Calculated properties

Pr5Co19B6 [P6/mmm] / r2SCAN meta-GGA / net moment of the non-4f electrons 18.81 μB per formula unit / μ₀M (excl. 4f moments) 0.58 T / Fermi-level spin polarization in percent (4f moments excluded) -45
K2Ho2US6 [C2/m] / r2SCAN+rVV10 / net moment of the non-4f electrons 0.00 μB per formula unit
Tl3Dy3PaS8 [R-3m] / r2SCAN+rVV10 / net moment of the non-4f electrons 1 μB per formula unit / μ₀M (excl. 4f moments) 0.028 T
Cs2Tm2USe6 [C2/m] / r2SCAN+rVV10 / net moment of the non-4f electrons 0.00 μB per formula unit
Pr11Ni4In9 [Cmmm] / r2SCAN meta-GGA / net moment of the non-4f electrons 0.00 μB per formula unit
Sm3Cu2CmO8 [P4mm] / r2SCAN meta-GGA / net moment of the non-4f electrons 0.00 μB per formula unit
HoMnGe [Pnma] / r2SCAN meta-GGA / net moment of the non-4f electrons 0.00 μB per formula unit
SmMnSi2 [Cmcm] / r2SCAN meta-GGA / net moment of the non-4f electrons 0.00 μB per formula unit